Computed values

aqueous [Hg(C2H5NO2)(OH)]⁺, distorted T-shaped, singlet, ligand bound by 1 amine N and 1 carboxyl O, protonated at carboxyl O; ligand, in any protonation state: glycinate; ωB97M-V/SMD//B3LYP-D4 with no outer waters; Wiberg bond order between mercury and the ligand's amine nitrogen: 0.38; Wiberg index for the mercury–hydroxide bond: 0.49